crystal & symmetry & case & method & remark & result \\
\hline
amorphous SiO2 with 4.1 OH per nm² & - & MoCl5 adsorbed on a full inhibitor layer of butyltrihydroxysilane (bound by Si(nBu)(OH)3 + H* → SiC4H11O2* + H2O; 2.8 per nm²), less one molecule per cell,, 1.45 nm² cell, gas at 10 Pa & transition-state theory on optB88-vdW//r²SCAN+rVV10 & not checked against measurements; one patch of a glass that a learned potential made; the slab has a lower form; with estimated vibrations & log10 θ$_{eq}$ of the intact molecule at 400 °C, neglecting reactions -3.3 \\
GaN (wurtzite), Lu content 50% of cation sites & - & stress-free, one quasi-random Ga24Lu24N48 cell & PBEsol & not checked against measurements & longitudinal acoustic velocity along c (open circuit) 4.88 km/s \\
coherent periodic TiO$_{2}$/ZrO$_{2}$ multilayer in the anatase structure with (100)-oriented layers & - & 1 and 1 cation planes in turn, stress-free, space group P21/m, the ideal anatase cell's axes & PBEsol & not checked against measurements & cell parameter a 3.917 angstrom; unit-cell edge length b 3.845 angstrom; lattice parameter c 10.114 angstrom; unit-cell volume per formula unit (V/Z) 38.03 Å^3; largest deviation of α, β or γ from 90° 2.9 ° \\
gaseous W(NO) & - & name: nitrosyltungsten & B2GP-PLYP-D3(BJ)//ωB97X-D3(BJ) & not checked against measurements; a ground state's spin is unsure & IE_v 8.08 eV; electron affinity (vertical) 1.70 eV; AEA 1.83 eV; vertical photodetachment energy of the anion 1.81 eV \\
thermal ALD of Ni2Si on Ni-terminated δ-Ni2Si(100) (axes b < a < c) from Ni(CH2CHCH2)Cp, then SiH2I2 & - & doses: 10 Pa for 2 s then 100 Pa for 10 s, with 5 s purges & a mean-field microkinetic model on rev-vdW-DF2 (worse than guessing on published processes) & this model missed its lab check; growth from the precursor alone may be false; the precursor already loosens a ligand as it lands; the model has no sink for the precursor's carbon, so any that stays limits growth; some by-products' volatility is assumed; saturation is unsure, as dense layers rebuild the surface; by-products leave only because the model's crowding weakens their binding; self-limited growth, off the film's composition, with solid C favoured & net areal density of Ni atoms added per cycle at 200 °C 0.22 atoms/nm²; net areal density of Si atoms added per cycle at 200 °C 0.43 atoms/nm²; net areal density of Ni atoms added per cycle at 400 °C 0.38 atoms/nm²; net areal density of Si atoms added per cycle at 400 °C 0.75 atoms/nm² \\
wurtzite AlN & P63mc & K on Al's site, charge -2, no free-carrier scattering, 1e20 defects/cm³ & HSE06 (partly with r²SCAN force constants) + T-matrix and Boltzmann transport & the same calculation in r2SCAN missed its lab check on dopants that give free carriers; the defect's scattering is probably a little low & average inverse relaxation time for phonon-defect scattering at 2 THz (force-constant change ΔK only) 1.8 ns⁻¹; average inverse relaxation time for phonon-defect scattering at 3 THz (force-constant change ΔK only) 17 ns⁻¹; average inverse relaxation time for phonon-defect scattering at 4 THz (force-constant change ΔK only) 230 ns⁻¹; average inverse relaxation time for phonon-defect scattering at 6 THz (force-constant change ΔK only) 160 ns⁻¹; average inverse relaxation time for phonon-defect scattering at 8 THz (force-constant change ΔK only) 120 ns⁻¹; average inverse relaxation time for phonon-defect scattering at 12 THz (force-constant change ΔK only) 110 ns⁻¹ \\
amorphous indium gallium zinc oxide with an atomic ratio of In:Ga:Zn = 2:1:2 & - & O atom (bonded to 3 In and 1 Zn; 2.45 Å from the defect) at an O vacancy (charge 0; the missing O was bonded to 2 In and 2 Zn; nearest metals In at 2.0 Å, In at 2.2 Å, Zn at 2.6 Å, Zn at 3.1 Å and In at 3.7 Å) & r2SCAN & such values missed their lab check; a learned potential made the glass; it may ionize in a larger cell & ¹⁷O quadrupole coupling constant (C_Q) 1.74 MHz; electric field gradient asymmetry parameter 0.79 \\
substitutional defect Mg_Si in an unsupported MoSi$_{2}$N$_{4}$ sheet one monolayer thick & - & - & dielectric-dependent range-separated hybrid r²SCAN & such values missed their lab check & transition level ε(0/−1) measured from the VBM 0.84 eV; transition level ε(0/−1) measured down from the CBM 2.01 eV; Fermi-level position of the 0/-1 charge-state transition, with the vacuum level as zero -5.19 eV \\
gas-phase reaction Ru(tmm)(CO)2 + Si(OH)(NH2)3 → RuH(OSi(NH2)3)(tmm)(CO)2 & - & second reactant: a molecular model of a silanol on nitride; surface modeled: silicon nitride; tmm: trimethylenemethane & ωB97X-D3(BJ) & the pair has a much lower bound form, so the molecule may stay on the site instead; the new group bends back onto the metal, which a surface may not allow; a species has a lower, rearranged form; a species is a high-lying triplet, not what would really form & ΔS of reaction at 1 bar and 298 K -164.2 J/(mol K); ΣZPE(products) − ΣZPE(reactants) -11.6 kJ/mol \\
isolated neutral C–Hf atom pair & - & lowest electronic state found, spin-unrestricted & scalar-relativistic ωB97M-V & unlike r2SCAN's & 2M_S at R = 0.25 Å 2; 2M_S at R = 0.3 Å 2; 2M_S at R = 0.35 Å 2; 2M_S at R = 0.6 Å 2; 2M_S at R = 0.9 Å 0.00; 2M_S at R = 1.1 Å 0.00 \\
amorphous In-Ga-Zn oxide (In:Ga:Zn = 1:1:2) & - & Zn atom (bonded to 5 O; 3.93 Å from the defect) at an O vacancy (charge 0; the missing O was bonded to 2 In and 2 Zn; nearest metals Zn at 1.7 Å, In at 1.8 Å, In at 2.5 Å, Zn at 2.6 Å and Zn at 3.5 Å) & HSE06 on r²SCAN geometries & such values missed their lab check; a learned potential made the glass & ⁶⁷Zn quadrupolar coupling constant C_Q -21.2 MHz \\
Si-Si bond-breaking attack of NH$_{2}$O⁻(aq) on the SiH(SiH$_{3}$)$_{2}$-SiH$_{3}$ cluster model of silicon & - & 3 further explicit waters, etchant at 1 mol/L, associative path & r²SCAN-D4/SMD//B3LYP-D4 & this method missed its lab check; the change with temperature is unreliable & per-bond log10 TST rate (rate in s⁻¹) for 1 M etchant at T = 80 °C 0.8 \\
layer-ordered wurtzite GaN with Sc on 25% of cation sites, all in every second (0001) cation layer & - & stress-free, Ga36Sc12N48 cell & PBEsol & the same calculation in r2SCAN+rVV10 missed its lab check & optical dielectric constant normal to the c-axis 6.25; high-frequency dielectric constant parallel to the c axis 6.29 \\
one Au atom on free-standing monolayer h-BN with a single B vacancy, at 4% biaxial tension & - & where it lands, in a periodic sheet of 71 atoms & HSE06+rVV10 on r²SCAN+rVV10 geometries & - & highest occupied level relative to vacuum on the atom side -6.24 eV; energy of the lowest unoccupied state referenced to the atom-side vacuum level -3.81 eV \\
gaseous Ge(SMe)4 & - & name: tetrakis(methanethiolato)germane & ωB97M-V without VV10//ωB97X-D3(BJ) & - & total dipole moment 0.00 D \\
ion-pair production in the gas phase (e + InCl$_{2}$(PH$_{3}$) → PH$_{3}$⁺ + InCl$_{2}$⁻ + e) & - & - & CCSD(T)//ωB97X-D3(BJ) & not checked against measurements & thermochemical reaction threshold ΔE(0 K) 6.88 eV \\
hydroxylated m-ZrO$_{2}$(-111) slab carrying 4.5 bridging OH per nm² & - & reaction [C2H3O2]* + Ru(tmm)(CO)3 → [C2H3O2]Ru(tmm)(CO)2* + CO (Ru(tmm)(CO)3 = tricarbonyl(trimethylenemethane)ruthenium) at a full inhibitor layer of acetic acid (bound by AcOH + OH* → C2H3O2* + H2O; 4.5 per nm²), 1.33 nm² cell, gas at 10 Pa & transition-state theory on r²SCAN+rVV10 & not checked against measurements; with estimated vibrations & decadic logarithm of the rate constant for release of the gaseous product from the surface in s⁻¹ at 250 °C 10.5; lg of the reactive collision probability at the surface at 250 °C -18.7 \\
(2×1)-reconstructed Ge(100) surface with each dimer capped by one OH and one H and all OH on the same side of the row & - & band of the antisymmetric C-H stretch of CH3 bonded to C (6 modes per cell) at the reacting site after the step O-H* + Hf(NEtMe)4 → O-Hf(NEtMe)3* + HNEtMe, 1.3 nm² cell & PBEsol & not checked against measurements; the product may have lower forms & surface-normal component of the infrared intensity per cell 45 km/mol \\
CH$_{3}$CH$_{2}$CH$_{3}$ surface species on an Al$_{3}$Ta(110) slab with aluminum termination & - & - & detailed balance with unit sticking on optB88-vdW//rev-vdW-DF2 & the same calculation in rev-vdW-DF2 missed its lab check on binding energies & log10(k$_{d}$/s⁻¹) for desorption at 200 °C 11.6; log10(k$_{d}$/s⁻¹) for desorption at 300 °C 12.1; log10(k$_{d}$/s⁻¹) for desorption at 400 °C 12.4 \\
the reaction RhHCl2* → RhCl2* + H* on Al/Rh-terminated RhAl(110) & - & - & harmonic transition-state theory on r²SCAN+rVV10//rev-vdW-DF2 & the same calculation in rev-vdW-DF2 missed its lab check on barriers & log10 k$_{fwd}$ (s⁻¹) at 200 °C 10.7; log10 k$_{fwd}$ (s⁻¹) at 300 °C 11.1; log10 k$_{fwd}$ (s⁻¹) at 400 °C 11.4; log10 of the backward rate constant in site⁻¹ s⁻¹ at 300 °C and unit coverages 8.4 \\
a-In-Zn-O (cation ratio In:Zn = 1:2) & - & Zn atom (bonded to 4 O; 3.16 Å from the defect) at interstitial H (charge +1; as a hydroxyl; nearest metals Zn at 2.3 Å, In at 2.6 Å, In at 2.8 Å, In at 2.9 Å and Zn at 3.2 Å) & HSE06 on r²SCAN geometries & such values missed their lab check; a learned potential made the glass & ⁶⁷Zn quadrupolar coupling constant C_Q 21.2 MHz \\
gas-phase dissociative ionization e⁻ + AlMe2Cl → AlMe2⁺ + Cl + 2 e⁻ & - & - & B2GP-PLYP-D3(BJ)//ωB97X-D3(BJ) & not checked against measurements & thermochemical reaction threshold ΔE(0 K) 11.33 eV \\
amorphous HfO2 on amorphous In3GaZn2O8 & - & Zn atom (bonded to 4 O at 1.91 to 2.05 Å; 2.4 Å into the amorphous In3GaZn2O8 from the interface) in a stack & HSE06 ΔSCF & atoms' shifts narrowly missed their lab check; one small model of the interface & Zn 2p CLS vs. mean BE inside a-In$_{3}$GaZn$_{2}$O$_{8}$ -0.40 eV \\
shorted metal-ferroelectric-metal structure of Pca2_1 Hf$_{0.5}$Zr$_{0.5}$O$_{2}$(001) with Mo(110) as top and bottom electrodes & - & 8 cation planes thick, ordered alloy, bcc Mo strained to fit the film, abrupt single-domain model, polarization counted from cubic fluorite, with 1/6 O added for each outermost cation at its top interface & TASK on r²SCAN+rVV10 geometries & not checked against measurements & Δ[(φ$_{n}$,top + φ$_{n}$,bottom)/2] between polarization states (up − down) 0.10 eV \\
Hf(N(CH$_{3}$)$_{2}$)(NH$_{3}$)* on Hf/N-terminated HfN(100) & - & - & rev-vdW-DF2 & the program warned about an electronic state & nearest surface N distance from adsorbate Hf 2.13 angstrom; nearest-neighbour distance from adsorbate Hf to surface Hf 3.10 angstrom; nearest surface Hf distance from adsorbate N 2.31 angstrom; max. Hf-N bond length (adsorbate) 2.33 angstrom; length of the C–N bond in the adsorbed state 1.47 angstrom \\
V_Pb at a (110) 180° domain wall in tetragonal PbTiO$_{3}$ & - & with a and b clamped to SrTiO3, charge -2, defect at (0, 0, 0) of the non-polar parent's cell, one defect per 91 Å² of wall & LDA on r²SCAN+rVV10 geometries & not checked against measurements; may not be converged with the cell's length & ΔE‡ for motion of the undefected domain wall, same area of wall 0.373 eV \\
gas-phase bond fission of WI$_{6}$ yielding WI$_{5}$ + I & - & - & B2GP-PLYP-D3(BJ)//ωB97X-D3(BJ) & not checked against measurements; the neutral has a lower form & BDE(0 K) 1.18 eV \\
Pt5ZnAs & P4/mmm & r2SCAN structure & r²SCAN + Boltzmann transport with a constant mean free path & not checked against measurements & orbital MR (B ⊥ I, Bλ = 100 T nm, three-axis average) 1.6 %; orbital MR (B ⊥ I, Bλ = 1000 T nm, three-axis average) 36 %; orbital Δρ$_{∥}$/ρ$_{0}$ averaged over three axes at Bℓ = 100 T·nm 0.57 %; orbital Δρ$_{∥}$/ρ$_{0}$ averaged over three axes at Bℓ = 1000 T·nm 13 % \\
the reaction hfac* + CH3CH2OH* → Hhfac* + CH3CH2O* on Ir(111) & - & Hhfac: hexafluoroacetylacetone (enol), hfac: hexafluoroacetylacetonate & r²SCAN+rVV10//rev-vdW-DF2 & not checked against measurements & reaction energy with each species adsorbed separately 0.05 eV \\
wurtzite GaN & P63mc & Al on Ga's site next to a vacancy of Ga, charge -2, spin 1/2, about C1 symmetry, nucleus: Ga with 4 N at 1.92 to 1.97 Å, 1.92 Å from the atom with the most spin & HSE06 & the isotropic part lacks core polarization & smallest-magnitude principal value of the ⁶⁹Ga hyperfine tensor -100 MHz; ⁶⁹Ga principal hyperfine coupling constant (second largest in magnitude) -104 MHz; gallium-69 hyperfine parameter along the principal axis of strongest coupling -104 MHz \\
SiCl4 adsorbed on Si(100)-(2×1), with one Br on each dimer atom & - & coverage 0.85 per nm², intact & r²SCAN+rVV10 & not checked against measurements & adsorbate binding energy E$_{b}$ (more negative = stronger binding) -0.31 eV \\
amorphous InGaZnO4 with 6.9 OH per nm² & - & O atom (in H3OSi; bonded to H and Si; accepting an H bond from O, donating an H bond to O) of the adsorbed product of the step O-SiH3* + H2O → O-SiH2(OH)* + H2 (earlier: SiH3(NiPr2) binds at O-H and loses NiPr2 as HNiPr2), coverage 0.86 per nm² & r²SCAN ΔSCF on r²SCAN+rVV10 geometries & its lab check passed, but had no case like this; one small patch, and a learned potential made the glass; the surface is metastable, as it has a lower form; the product may have lower forms & O 1s core ionization energy (relative to the vacuum level of the surface with no adsorbate, calibrated using one experimental peak) 536.54 eV; O 1s chemical shift referenced to the substrate's own O 1s line 1.99 eV; initial-state component of the O 1s binding energy shift with respect to the substrate line 0.17 eV; screening component of the substrate-referenced oxygen 1s binding-energy shift 1.82 eV \\